First-principles data

r2SCAN's harmonic phonons run on SrSi7P10 (P1) finished: zero-point shift of the gap at a fixed lattice, with r2SCAN's phonons = -95 meV, shift of the gap at 300 K at a fixed lattice, with r2SCAN's phonons = -179 meV